Relaxed structures from a DFT study of interstitial H near the interface of SiO2 on Si0.75Ge0.25(110) strained to Si

They can include metastable forms and reference structures, such as a clean host or a free molecule. Learned potentials proposed many of the starting structures, and made any amorphous part.

A periodic cell (Ge24H7O73Si128, charge -1), relaxed in r2SCAN:
232
Lattice="10.8886 0 0 0 11.5491 0 -0.1192 0.8476 31.2664" pbc="T T T"
Si 1.512 4.106 0.529
Si 1.502 0.338 0.608
Si 7.944 2.176 0.618
Si 7.975 6.09 0.616
Si 1.469 7.915 0.647
Si 2.866 6.051 0.665
Si 2.734 9.896 0.698
Si 6.646 0.228 0.847
Si 2.911 2.218 0.761
Si 6.69 4.147 0.826
Si 6.721 8.048 0.83
Si 8.087 9.947 0.795
Si 9.5 2.215 2.446
Si 0.027 4.132 2.446
Si 0.012 0.316 2.495
Si 9.5 6.035 2.453
Ge 0.022 7.961 2.565
Si 9.547 9.936 2.612
Si 4.031 6.057 2.702
Si 3.995 9.917 2.687
Si 5.356 0.261 2.775
Si 4.049 2.193 2.78
Ge 5.409 4.134 2.802
Ge 5.401 8.005 2.781
Si 1.241 0.281 4.536
Si 8.165 2.204 4.461
Si 1.287 4.169 4.485
Si 8.205 6.053 4.487
Si 6.787 0.3 4.614
Ge 2.618 2.209 4.64
Si 2.672 6.055 4.598
Si 1.302 7.952 4.607
Ge 2.649 9.912 4.63
Ge 8.187 9.913 4.595
Si 6.858 4.139 4.655
Si 6.825 7.954 4.664
Si 10.851 0.253 6.504
Ge 9.465 2.178 6.48
Ge -0.019 4.159 6.493
Si 4.079 6.05 6.506
Si 9.494 6.095 6.463
Si -0.025 7.987 6.547
Si 5.459 0.266 6.559
Ge 4.075 2.216 6.591
Si 5.471 4.152 6.556
Si 5.435 7.978 6.567
Si 4.081 9.906 6.561
Si 9.511 9.897 6.577
Ge 8.126 6.068 8.427
Ge 1.339 0.274 8.471
Si 6.789 0.273 8.492
Si 2.698 2.228 8.531
Si 8.125 2.198 8.472
Si 1.329 4.114 8.486
Si 6.772 4.11 8.499
Ge 2.715 6.056 8.479
Si 1.332 8.002 8.479
Si 6.746 8.01 8.525
Si 2.735 9.881 8.5
Si 8.143 9.903 8.496
Si 9.484 2.196 10.404
Si -0.015 4.095 10.42
Si 4.07 6.088 10.441
Ge 9.532 6.067 10.416
Si 0.013 8.022 10.437
Si 9.503 9.902 10.419
Ge 5.403 11.823 10.449
Si 10.846 11.824 10.439
Si 4.007 2.21 10.466
Ge 5.417 4.131 10.471
Si 5.423 7.99 10.48
Si 4.032 9.869 10.47
Si 8.129 2.203 12.338
Si 2.672 2.195 12.393
Si 1.312 4.111 12.369
Si 6.772 4.102 12.437
Ge 2.679 6.068 12.373
Ge 8.131 6.058 12.414
Si 1.308 8.024 12.411
Si 6.728 7.987 12.443
Si 2.707 9.907 12.421
Ge 8.144 9.897 12.39
Si 1.338 11.811 12.359
Si 6.769 11.846 12.411
Si 4.038 2.188 14.309
Ge 9.514 2.234 14.275
Si -0.007 4.176 14.313
Ge -0.011 11.78 14.335
Si 5.412 11.842 14.336
Si 5.431 4.072 14.374
Ge 4.091 6.059 14.368
Si 9.503 6.075 14.355
Si -0.03 7.974 14.353
Si 5.427 8.027 14.417
Si 4.042 9.923 14.389
Si 9.479 9.857 14.37
Si 2.691 2.174 16.226
Si 1.374 4.122 16.219
Ge 8.208 2.229 16.306
Si 6.752 4.136 16.313
Si 2.708 6.026 16.305
Ge 8.186 6.053 16.343
Si 8.085 9.911 16.261
Si 1.322 11.832 16.316
Si 6.78 11.843 16.253
Ge 1.297 7.985 16.367
Si 6.739 7.989 16.381
Si 2.706 9.923 16.359
Si 4.02 2.11 18.152
Si 9.666 2.334 18.243
Si 5.369 3.994 18.249
Si 0.15 4.258 18.199
Si 4.068 5.958 18.227
Si 10.664 7.982 18.246
Si 9.428 9.977 18.169
Si 5.441 11.781 18.18
Si 5.317 7.922 18.334
Si 4.015 9.946 18.349
Si -0.035 11.825 18.263
Si 9.464 5.95 18.5
O 7.998 5.229 18.975
H 3.122 2.082 19.346
O 8.571 2.606 19.458
O 1.158 4.349 19.528
O 8.502 10.115 19.541
O 6.393 11.738 19.532
O 3.19 6.021 19.618
O 0.888 11.598 19.614
O 6.155 3.697 19.697
O 3.164 10.279 19.74
O 6.117 7.691 19.785
Si 7.745 3.939 19.899
H 9.847 6.05 19.98
Si 7.405 10.873 20.442
Si 1.973 5.39 20.467
Si 0.327 7.965 20.523
Si 1.815 10.67 20.564
O 1.12 6.63 21.048
O 1.13 9.293 21.036
H 9.915 8.039 21.219
Si 6.115 8.204 21.307
O 6.643 9.733 21.31
O 8.208 4.213 21.41
O 8.071 11.901 21.501
O 2.54 4.568 21.731
O 2.033 11.51 21.926
O 4.636 8.218 21.99
O 6.996 7.231 22.285
O 3.156 2.139 22.619
O 4.995 4.028 22.613
Si 3.402 3.73 22.767
Si 8.735 4.619 22.859
Si 7.716 0.84 22.995
O 6.635 2.033 23.021
O 9.209 6.174 22.984
Si 2.131 1.008 23.144
O 9.976 3.708 23.331
Si 8.125 7.288 23.457
O 0.745 1.714 23.612
Si 6.129 3.44 23.618
Si 4.461 8.343 23.593
O 8.437 8.884 23.645
O 9.068 1.268 23.747
O 7.426 4.387 23.81
O 7.036 11.181 23.795
O 3.218 9.285 23.972
Si 10.232 2.312 24.115
O 4.143 6.872 24.219
O 5.832 8.938 24.238
O 2.98 4.082 24.305
Si 7.244 9.72 24.399
O 2.705 11.794 24.462
H 0.429 9.217 24.575
O 0.803 10.06 24.836
O 7.847 6.87 25.024
Si 2.402 10.279 24.954
O 5.401 3.306 25.074
Si 3.949 3.825 25.583
O 10.137 2.588 25.724
Si 3.636 6.714 25.752
O 2.031 6.968 25.849
O 7.602 9.92 25.967
O 10.307 7.178 26.112
O 9.083 4.911 26.327
O 4.044 5.261 26.34
Si 8.825 6.504 26.263
H 6.708 0.721 26.468
O 3.316 2.701 26.54
O 2.876 10.046 26.495
O 4.39 7.872 26.579
Si 9.48 3.461 26.917
Si 0.822 7.056 26.916
Si 6.788 10.903 26.981
O 5.318 10.307 27.186
Si 4.082 9.301 27.273
O 8.149 2.816 27.598
O 8.144 7.064 27.617
O 1.393 1.328 27.779
Si 2.671 2.297 27.949
O 0.887 5.779 27.881
O 1.032 8.322 27.886
O 10.499 3.592 28.176
O 7.494 10.897 28.437
O 9.881 12.05 28.537
O 2.19 3.647 28.713
O 9.7 9.448 28.7
Si 0.802 4.476 28.807
O 3.862 8.911 28.836
O 3.745 1.493 28.859
O 7.383 4.968 28.897
Si 0.555 12.146 28.948
Si 7.468 3.369 28.964
Si 7.433 6.568 28.973
Si 0.374 9.203 29.049
O 5.947 2.845 29.055
O 5.926 7.165 29.068
O 1.129 10.637 29.118
Si 8.95 10.833 29.083
Si 4.772 8.011 29.836
Si 4.82 2.078 29.913
O 8.32 2.933 30.288
O 8.324 6.992 30.273
O 0.675 1.354 30.378
O 0.55 4.871 30.357
O 0.488 8.536 30.516
O 3.789 7.002 30.64
O 8.878 10.926 30.691
O 5.536 0.917 30.779
O 5.524 9.021 30.848
H 3.56 10.758 30.826
O 4.023 3.072 30.912
H 5.6 5.045 30.973

A periodic cell (Ge24H7O73Si128, charge -1), relaxed in r2SCAN:
232
Lattice="10.8886 0 0 0 11.5491 0 -0.1192 0.8476 31.2664" pbc="T T T"
Si 1.5 0.323 0.616
Si 7.936 2.155 0.627
Si 1.501 4.08 0.552
Si 7.965 6.073 0.649
Si 1.464 7.897 0.634
Si 2.852 6.025 0.683
Si 2.728 9.879 0.692
Si 6.631 0.212 0.838
Si 2.906 2.201 0.776
Si 6.685 4.128 0.837
Si 6.718 8.036 0.844
Si 8.083 9.937 0.803
Si 9.496 2.196 2.447
Si 0.009 0.301 2.496
Si 0.019 4.113 2.455
Si 9.504 6.021 2.462
Ge 0.02 7.95 2.555
Si 9.543 9.924 2.618
Si 4.026 6.045 2.708
Si 3.989 9.904 2.681
Si 5.354 0.242 2.771
Si 4.054 2.176 2.784
Ge 5.403 4.12 2.805
Ge 5.394 7.994 2.782
Si 1.242 0.269 4.529
Si 8.164 2.189 4.454
Si 1.29 4.153 4.482
Si 8.207 6.041 4.484
Si 6.79 0.285 4.605
Ge 2.62 2.195 4.638
Si 6.862 4.127 4.647
Si 2.669 6.043 4.596
Si 1.303 7.942 4.595
Si 6.829 7.942 4.649
Ge 2.647 9.901 4.622
Ge 8.19 9.9 4.595
Si 10.857 0.245 6.494
Si 5.464 0.254 6.545
Ge 9.47 2.167 6.467
Ge -0.014 4.146 6.482
Si 5.476 4.143 6.541
Si 4.085 6.04 6.49
Si 9.505 6.084 6.452
Si -0.019 7.978 6.535
Si 5.438 7.969 6.537
Si 4.087 9.897 6.543
Ge 4.085 2.205 6.579
Si 9.52 9.888 6.568
Ge 8.133 6.06 8.406
Ge 1.353 0.268 8.451
Si 6.797 0.263 8.474
Si 2.713 2.218 8.518
Si 8.129 2.188 8.453
Si 1.344 4.102 8.463
Si 6.781 4.102 8.476
Ge 2.724 6.047 8.457
Si 1.347 7.995 8.459
Si 6.758 8.005 8.476
Si 2.746 9.875 8.481
Si 8.154 9.897 8.481
Si 9.494 2.186 10.376
Si -0.004 4.081 10.388
Ge 5.428 4.125 10.442
Si 4.085 6.085 10.409
Ge 9.557 6.059 10.378
Si 0.028 8.019 10.412
Si 5.439 7.987 10.412
Si 4.046 9.864 10.446
Si 9.525 9.901 10.397
Si -0.026 11.822 10.415
Ge 5.42 11.815 10.433
Si 4.025 2.201 10.45
Si 8.152 2.194 12.315
Si 1.328 4.098 12.328
Ge 2.681 6.06 12.328
Si 6.763 7.991 12.34
Si 1.353 11.809 12.334
Si 2.693 2.187 12.378
Si 6.799 4.094 12.391
Ge 8.153 6.052 12.361
Si 1.319 8.022 12.386
Si 2.715 9.906 12.393
Ge 8.182 9.897 12.372
Si 6.795 11.833 12.39
Ge 9.548 2.226 14.248
Si 4.079 2.172 14.283
Si 5.441 4.077 14.306
Si 0.042 4.164 14.288
Ge 4.112 6.069 14.291
Si 9.546 6.064 14.29
Si -0.013 7.981 14.336
Si 5.441 8.025 14.256
Ge 0.03 11.782 14.326
Si 5.433 11.819 14.308
Si 4.045 9.91 14.355
Si 9.496 9.867 14.375
Si 1.518 4.135 16.137
Si 2.806 2.176 16.245
Si 6.76 4.102 16.241
Ge 8.059 6.095 16.15
Si 8.06 9.873 16.241
Si 6.775 11.819 16.24
Ge 8.21 2.196 16.261
Si 2.815 6.066 16.277
Ge 1.338 7.967 16.335
Si 6.608 8.024 16.261
Si 1.388 11.852 16.3
Si 2.733 9.919 16.36
Si 0.204 4.217 18.025
Si 9.515 5.957 18.003
Si 9.425 9.973 18.144
Si 4.157 2.184 18.191
Si 9.7 2.333 18.156
Si 5.455 4.133 18.207
Si 4.156 6.093 18.22
Si 10.683 7.98 18.215
Si -0.006 11.812 18.219
Si 5.459 11.768 18.191
Si 4.035 9.931 18.346
Si 5.53 8.046 18.484
H 6.821 8.846 18.677
O 8.613 5.514 19.322
H 3.216 2.18 19.354
O 8.706 2.766 19.406
O 1.039 4.37 19.458
O 3.118 6.004 19.511
O 6.448 11.651 19.513
O 6.422 4.065 19.557
O 8.684 10.187 19.608
O 0.878 11.594 19.598
O 3.142 10.26 19.729
Si 7.991 4.136 19.91
O 5.759 7.378 20.059
Si 1.933 5.366 20.38
Si 7.444 10.786 20.443
Si 0.289 7.937 20.499
Si 1.796 10.652 20.55
O 1.037 6.57 20.986
O 1.075 9.272 20.986
H 9.855 7.952 21.155
O 6.716 9.582 21.25
Si 5.994 8.14 21.434
O 8.26 4.179 21.483
O 8.026 11.842 21.529
O 2.506 4.528 21.635
O 1.99 11.465 21.938
O 4.556 8.424 22.144
O 6.813 7.193 22.494
O 3.09 2.125 22.594
O 4.947 4.009 22.566
Si 3.35 3.717 22.715
Si 8.709 4.631 22.942
Si 7.662 0.834 22.995
O 6.572 2.019 22.98
Si 2.076 0.99 23.139
O 9.122 6.204 23.053
O 9.963 3.756 23.445
O 0.682 1.694 23.591
Si 6.072 3.424 23.585
Si 8.015 7.276 23.573
O 8.999 1.311 23.747
Si 4.39 8.427 23.737
O 8.339 8.869 23.743
O 7.368 4.363 23.833
O 6.983 11.192 23.824
Si 10.193 2.309 24.143
O 3.097 9.285 24.144
O 2.93 4.097 24.25
O 4.111 6.911 24.27
O 5.741 9.018 24.427
Si 7.183 9.757 24.49
O 2.653 11.822 24.484
O 5.328 3.28 25.031
H 0.293 9.332 24.984
O 0.724 10.188 25.014
O 7.767 6.834 25.128
Si 2.332 10.35 25.084
Si 3.885 3.817 25.538
O 10.12 2.54 25.76
Si 3.572 6.699 25.782
O 1.96 6.904 25.86
O 7.598 10.008 26.036
O 10.262 7.177 26.131
O 3.996 5.235 26.326
Si 8.797 6.478 26.321
O 9.081 4.888 26.361
O 3.246 2.695 26.496
H 6.543 0.734 26.569
O 2.868 10.14 26.61
O 4.265 7.859 26.655
Si 9.468 3.429 26.943
Si 0.774 7.038 26.939
Si 6.734 10.923 27.072
O 5.325 10.213 27.316
Si 4.025 9.293 27.361
O 8.129 2.796 27.615
O 8.153 7.054 27.681
O 1.378 1.324 27.782
Si 2.649 2.304 27.929
O 0.81 5.793 27.944
O 1.006 8.336 27.864
O 10.485 3.561 28.202
O 7.478 10.953 28.508
O 9.875 12.06 28.558
O 2.177 3.659 28.693
O 9.681 9.459 28.705
O 3.739 1.507 28.829
Si 0.777 4.46 28.83
O 7.38 4.954 28.926
O 3.797 8.879 28.916
Si 7.458 3.355 28.981
Si 7.418 6.553 29.016
Si 0.357 9.203 29.047
Si 0.551 12.146 28.959
O 5.934 2.845 29.069
O 5.909 7.148 29.089
O 1.114 10.634 29.131
Si 8.947 10.847 29.112
Si 4.8 2.075 29.908
Si 4.755 7.981 29.873
O 8.314 2.909 30.298
O 8.313 6.98 30.31
O 0.684 1.358 30.384
O 0.534 4.828 30.387
O 0.483 8.515 30.502
O 3.8 6.948 30.679
O 8.908 10.917 30.723
O 5.511 0.91 30.775
H 3.555 10.753 30.821
O 3.997 3.063 30.906
O 5.516 9 30.867
H 5.6 5.027 30.979

A periodic cell (Ge24H7O73Si128, charge -1), relaxed in r2SCAN:
232
Lattice="10.8886 0 0 0 11.5491 0 -0.1192 0.8476 31.2664" pbc="T T T"
Si 1.516 4.104 0.541
Si 1.499 0.329 0.62
Si 7.938 2.164 0.638
Si 7.971 6.084 0.628
Si 1.47 7.906 0.64
Si 2.87 6.045 0.676
Si 2.732 9.888 0.702
Si 6.636 0.218 0.849
Si 2.905 2.21 0.774
Si 6.688 4.139 0.835
Si 6.715 8.041 0.836
Si 8.081 9.939 0.8
Si 0.011 0.307 2.507
Si 9.501 2.206 2.456
Si 0.025 4.125 2.451
Si 9.499 6.029 2.46
Ge 0.021 7.956 2.561
Si 9.543 9.929 2.617
Si 4.035 6.053 2.71
Si 3.993 9.909 2.692
Si 5.354 0.251 2.78
Si 4.051 2.185 2.788
Ge 5.409 4.127 2.81
Ge 5.402 8 2.789
Si 1.243 0.274 4.546
Si 8.168 2.196 4.467
Si 1.29 4.162 4.488
Si 8.207 6.047 4.493
Si 6.79 0.292 4.616
Ge 2.62 2.202 4.648
Si 2.673 6.05 4.601
Si 1.302 7.947 4.605
Ge 2.65 9.904 4.635
Ge 8.192 9.907 4.601
Si 6.862 4.132 4.659
Si 6.83 7.949 4.668
Si 10.859 0.247 6.517
Ge 9.472 2.171 6.483
Ge -0.013 4.152 6.496
Si 4.085 6.045 6.504
Si 9.501 6.089 6.466
Si -0.019 7.981 6.548
Si 5.463 0.259 6.561
Ge 4.08 2.21 6.596
Si 5.476 4.146 6.557
Si 5.44 7.974 6.569
Si 4.085 9.901 6.563
Si 9.518 9.892 6.581
Ge 8.13 6.063 8.427
Ge 1.35 0.268 8.485
Si 6.794 0.266 8.492
Si 2.709 2.221 8.54
Si 8.131 2.19 8.47
Si 1.341 4.108 8.484
Si 6.779 4.103 8.497
Ge 2.725 6.052 8.476
Si 1.343 7.998 8.478
Si 6.754 8.007 8.524
Si 2.746 9.875 8.505
Si 8.152 9.9 8.499
Si 9.495 2.187 10.397
Si -0.006 4.086 10.414
Si 4.083 6.087 10.435
Ge 9.549 6.063 10.404
Si 0.024 8.022 10.435
Si 9.518 9.902 10.418
Si 4.019 2.2 10.477
Ge 5.423 4.125 10.466
Si 5.438 7.99 10.48
Si 4.038 9.864 10.478
Si -0.026 11.82 10.459
Ge 5.415 11.814 10.453
Si 8.144 2.191 12.328
Si 2.685 2.183 12.408
Si 1.327 4.098 12.357
Si 6.791 4.094 12.42
Ge 2.678 6.067 12.355
Ge 8.143 6.055 12.393
Si 1.314 8.027 12.411
Si 6.752 7.997 12.439
Si 2.721 9.903 12.436
Ge 8.175 9.903 12.396
Si 1.346 11.802 12.394
Si 6.782 11.834 12.413
Si 4.061 2.167 14.321
Ge 9.531 2.21 14.262
Si 0.023 4.147 14.308
Si 5.419 4.078 14.329
Ge 4.104 6.075 14.328
Si 9.555 6.063 14.307
Si 5.415 11.814 14.328
Si -0.008 7.985 14.368
Si 5.423 8.047 14.388
Si 4.01 9.923 14.43
Si 9.502 9.87 14.386
Ge 0.043 11.783 14.414
Ge 8.164 2.2 16.249
Si 1.483 4.1 16.164
Ge 8.086 6.059 16.179
Si 8.063 9.901 16.247
Si 2.792 2.157 16.29
Si 6.731 4.107 16.263
Si 2.737 6.048 16.264
Si 6.732 11.818 16.272
Ge 1.362 8.019 16.356
Si 6.689 8.004 16.375
Si 1.4 11.812 16.412
Si 2.824 9.928 16.506
Si 9.528 5.974 18.034
Si 9.631 2.373 18.137
Si 0.187 4.223 18.062
Si 9.418 9.973 18.136
Si 4.153 2.159 18.231
Si 5.435 4.119 18.24
Si 4.056 6.011 18.195
Si 10.698 7.998 18.219
Si 5.466 11.743 18.266
Si 10.781 11.866 18.276
Si 5.319 7.962 18.365
Si 4.051 9.954 18.773
O 8.616 5.542 19.349
H 3.206 2.176 19.391
O 8.613 2.793 19.368
O 2.533 10.274 19.448
O 1.02 4.381 19.5
O 3.105 6.008 19.547
O 6.55 11.75 19.526
O 6.385 4.159 19.601
O 8.586 10.071 19.563
O 6.188 7.644 19.776
O 0.473 11.727 19.823
Si 7.966 4.172 19.923
H 4.653 9.948 20.168
Si 1.911 5.381 20.421
Si 0.189 7.918 20.522
Si 7.498 10.845 20.465
Si 1.47 10.69 20.583
O 1.037 6.608 21.015
H 9.72 7.784 21.083
O 0.774 9.319 21.127
Si 6.184 8.178 21.293
O 6.778 9.684 21.343
O 8.285 4.164 21.485
O 8.156 11.876 21.532
O 2.51 4.547 21.667
O 1.907 11.447 21.946
O 4.71 8.175 21.993
O 7.053 7.197 22.286
O 3.076 2.107 22.545
O 4.964 3.959 22.557
Si 3.362 3.692 22.709
Si 8.743 4.599 22.947
Si 7.731 0.817 23.008
O 6.643 2.004 22.991
Si 2.086 0.975 23.133
O 9.237 6.146 23.061
O 9.973 3.692 23.446
Si 8.145 7.273 23.489
Si 6.102 3.402 23.582
Si 4.514 8.312 23.588
O 0.721 1.671 23.667
O 8.476 8.866 23.671
O 9.046 1.248 23.823
O 7.381 4.369 23.82
O 7.031 11.153 23.787
O 3.287 9.285 23.941
H 0.455 9.612 24.071
Si 10.222 2.279 24.192
O 4.154 6.851 24.21
O 2.951 4.045 24.25
O 5.878 8.89 24.26
Si 7.273 9.703 24.41
O 2.716 11.761 24.423
O 0.863 9.877 24.899
Si 2.441 10.242 24.933
O 5.355 3.249 25.025
O 7.829 6.855 25.048
Si 3.913 3.789 25.537
Si 3.628 6.685 25.735
O 10.147 2.543 25.799
O 2.026 6.937 25.829
O 7.634 9.93 25.973
O 10.294 7.142 26.118
O 9.058 4.88 26.333
O 4.028 5.219 26.298
Si 8.816 6.479 26.278
O 3.272 2.68 26.508
O 2.9 10.036 26.479
H 6.684 12.255 26.485
O 4.378 7.832 26.583
Si 0.82 7.059 26.894
Si 9.474 3.449 26.957
Si 6.794 10.887 26.989
O 5.339 10.253 27.183
Si 4.087 9.268 27.268
O 8.145 2.797 27.631
O 8.144 7.045 27.633
O 1.38 1.328 27.79
Si 2.659 2.297 27.938
O 0.896 5.795 27.887
O 1.036 8.331 27.859
O 10.488 3.614 28.213
O 7.494 10.886 28.449
O 9.878 12.042 28.552
O 2.19 3.652 28.699
O 9.704 9.438 28.706
O 3.746 1.501 28.842
Si 0.81 4.493 28.811
O 3.86 8.893 28.834
O 7.393 4.958 28.928
Si 7.466 3.359 28.991
Si 7.435 6.558 28.99
Si 0.383 9.194 29.036
Si 0.552 12.139 28.96
O 5.941 2.849 29.076
O 5.927 7.151 29.08
O 1.131 10.632 29.121
Si 8.951 10.819 29.092
Si 4.77 7.999 29.84
Si 4.808 2.075 29.915
O 8.318 2.915 30.311
O 8.325 6.992 30.289
O 0.672 1.345 30.391
O 0.569 4.882 30.365
O 0.508 8.518 30.5
O 3.788 6.991 30.647
O 8.878 10.908 30.701
O 5.523 0.913 30.782
H 3.558 10.756 30.829
O 4.005 3.063 30.915
O 5.518 9.012 30.853
H 5.595 5.032 30.985

A periodic cell (Ge24H7O73Si128, charge +1), relaxed in r2SCAN:
232
Lattice="10.8886 0 0 0 11.5491 0 -0.1192 0.8476 31.2664" pbc="T T T"
Si 1.53 4.085 0.548
Si 1.51 0.321 0.596
Si 7.941 2.165 0.64
Si 7.981 6.078 0.599
Si 1.479 7.9 0.641
Si 2.874 6.036 0.666
Si 2.741 9.881 0.695
Si 2.917 2.195 0.781
Si 6.69 4.14 0.823
Si 6.733 8.039 0.817
Si 8.095 9.942 0.787
Si 6.648 0.216 0.863
Si 9.5 6.026 2.448
Si 0.011 0.305 2.485
Si 9.503 2.206 2.456
Si 0.026 4.124 2.453
Ge 0.021 7.951 2.556
Si 9.548 9.926 2.61
Si 4.034 6.053 2.706
Si 3.997 9.906 2.687
Si 5.356 0.247 2.788
Si 4.058 2.181 2.796
Ge 5.408 4.128 2.798
Ge 5.408 7.997 2.772
Si 1.237 0.274 4.529
Si 8.16 2.199 4.462
Si 1.285 4.166 4.491
Si 8.2 6.047 4.483
Si 6.787 0.293 4.623
Ge 2.611 2.204 4.645
Si 2.667 6.054 4.598
Si 1.295 7.948 4.601
Ge 2.642 9.904 4.623
Ge 8.184 9.907 4.593
Si 6.854 4.135 4.65
Si 6.823 7.949 4.661
Si 10.843 0.251 6.498
Ge 9.461 2.177 6.477
Ge -0.026 4.158 6.499
Si 5.457 4.151 6.544
Si 4.069 6.051 6.506
Si 9.49 6.094 6.461
Si 10.853 7.986 6.541
Si 5.446 0.266 6.56
Ge 4.062 2.215 6.598
Si 5.424 7.979 6.561
Si 4.071 9.906 6.553
Si 9.502 9.896 6.577
Ge 8.107 6.07 8.418
Ge 1.327 0.276 8.467
Si 6.773 0.278 8.493
Si 2.684 2.23 8.543
Si 8.11 2.2 8.46
Si 1.317 4.117 8.497
Si 6.758 4.112 8.48
Ge 2.699 6.061 8.479
Si 1.319 8.007 8.472
Si 6.732 8.014 8.52
Si 2.722 9.884 8.489
Si 8.126 9.909 8.494
Si 10.828 0.285 10.434
Si 9.465 2.201 10.39
Si -0.038 4.1 10.431
Ge 5.397 4.138 10.443
Si 4.052 6.095 10.442
Ge 9.517 6.074 10.401
Si -0.015 8.033 10.421
Si 9.479 9.915 10.421
Si 3.988 2.219 10.485
Si 5.409 7.996 10.477
Si 4.017 9.874 10.456
Ge 5.382 11.831 10.45
Si 8.104 2.207 12.315
Si 2.65 2.216 12.423
Si 1.276 4.117 12.394
Si 6.757 4.114 12.395
Ge 2.641 6.075 12.368
Ge 8.113 6.07 12.396
Si 1.274 8.031 12.391
Si 6.708 7.996 12.446
Si 2.67 9.909 12.388
Ge 8.122 9.917 12.401
Si 1.326 11.826 12.35
Si 6.734 11.862 12.421
Ge 9.498 2.217 14.244
Si 5.397 4.108 14.306
Si 9.5 6.093 14.333
Si -0.043 7.997 14.348
Si 3.997 9.936 14.342
Ge 0.01 11.801 14.347
Si 5.334 11.855 14.324
Si 3.993 2.232 14.366
Si -0.039 4.171 14.358
Ge 4.022 6.063 14.382
Si 5.365 8.039 14.396
Si 9.471 9.888 14.377
Ge 8.062 2.132 16.177
Si 6.742 4.126 16.213
Ge 8.054 6.117 16.228
Si 8.046 9.936 16.248
Si 1.263 4.096 16.337
Ge 1.343 8.008 16.321
Si 2.728 9.939 16.336
Si 6.63 11.785 16.267
Si 1.394 11.875 16.315
Si 2.754 2.249 16.386
Si 2.669 5.988 16.367
Si 6.641 8.054 16.382
Si 9.432 6.418 18.121
Si 9.391 10.099 18.139
Si 9.286 1.912 18.182
Si 5.584 4.135 18.222
Si 10.788 8.242 18.216
Si 0.05 11.849 18.229
Si 4.177 2.235 18.317
Si 0.01 4.647 18.276
Si 4.079 5.964 18.265
Si 5.383 11.761 18.287
Si 5.27 7.957 18.368
Si 3.933 9.948 18.376
O 9.601 3.576 18.704
O 6.84 4.208 19.358
H 8.639 6.272 19.38
O 8.194 1.926 19.452
H 3.286 2.299 19.515
O 8.522 10.171 19.534
O 0.975 4.574 19.585
O 0.875 11.711 19.637
O 3.23 5.923 19.673
O 2.999 10.172 19.729
O 6.274 11.568 19.652
Si 8.212 3.518 19.804
O 6.098 7.666 19.784
Si 1.949 5.479 20.534
Si 0.26 8.057 20.527
Si 7.405 10.806 20.512
Si 1.733 10.713 20.598
O 1.138 6.78 21.024
H 9.787 7.929 21.071
O 0.882 9.436 21.089
O 8.765 4.051 21.184
Si 6.118 8.122 21.335
O 6.739 9.61 21.363
O 8.076 11.821 21.568
O 2.403 4.612 21.798
O 2.056 11.509 21.939
O 4.633 8.179 21.991
O 6.983 7.109 22.271
O 4.91 3.971 22.484
O 3.032 2.166 22.609
Si 8.867 4.553 22.741
Si 3.321 3.739 22.778
O 9.244 6.129 22.847
O 6.532 1.943 22.939
Si 7.657 0.786 23.039
Si 2.089 0.99 23.18
O 10.021 3.698 23.446
O 7.408 4.332 23.407
Si 8.136 7.186 23.428
Si 6.085 3.404 23.461
O 0.663 1.604 23.634
Si 4.453 8.306 23.604
O 8.43 8.782 23.64
O 8.959 1.323 23.796
O 7.02 11.105 23.83
O 3.242 9.289 23.97
Si 10.201 2.263 24.192
O 4.106 6.837 24.208
O 5.85 8.844 24.232
O 2.999 4.082 24.329
Si 7.253 9.63 24.413
O 2.716 11.788 24.47
O 0.819 10.08 24.804
H 0.391 9.225 24.877
O 5.461 3.373 24.964
O 7.893 6.699 24.968
Si 2.416 10.269 24.968
Si 4.015 3.82 25.577
O 10.149 2.493 25.794
Si 3.645 6.686 25.763
O 2.04 6.909 25.875
O 7.621 9.83 25.974
O 10.317 7.117 26.093
O 9.111 4.827 26.34
O 4.103 5.245 26.345
Si 8.847 6.416 26.256
H 6.764 12.207 26.414
O 3.43 2.667 26.53
O 2.886 10.021 26.5
O 4.406 7.861 26.554
Si 0.82 7.009 26.93
Si 9.494 3.389 26.976
Si 6.819 10.856 26.97
O 5.337 10.285 27.171
Si 4.101 9.28 27.273
O 8.151 2.764 27.638
O 8.14 7.008 27.58
O 1.438 1.311 27.745
Si 2.72 2.276 27.924
O 0.852 5.749 27.909
O 1.02 8.301 27.863
O 10.518 3.531 28.221
O 7.52 10.886 28.425
O 9.917 12.037 28.521
O 2.226 3.639 28.658
O 9.712 9.44 28.707
Si 0.825 4.432 28.821
O 3.874 8.879 28.827
O 3.763 1.468 28.864
O 7.401 4.94 28.902
Si 0.596 12.13 28.92
Si 7.471 3.342 28.994
Si 7.441 6.54 28.959
Si 0.389 9.189 29.04
O 5.947 2.833 29.081
O 5.936 7.14 29.055
O 1.157 10.617 29.091
Si 8.974 10.834 29.081
Si 4.786 7.984 29.832
Si 4.822 2.059 29.931
O 8.326 2.913 30.315
O 8.333 6.978 30.257
O 0.721 1.341 30.35
O 0.588 4.819 30.372
O 0.51 8.52 30.504
O 3.802 6.982 30.645
O 8.889 10.943 30.687
O 5.535 0.901 30.801
O 5.536 9.004 30.837
H 3.574 10.74 30.829
O 4.016 3.053 30.922
H 5.596 5.024 30.972
